First-principles data

Formula  Space group  Case  Method  Mean radial displacement of the defect's first coordination shell (positive outward) [angstrom]  Greatest distance moved by any host atom [angstrom]
YCuF6  R-3  neutral Y-on-Cu antisite, 32-atom cell  DFT (r2SCAN)  0.235  0.319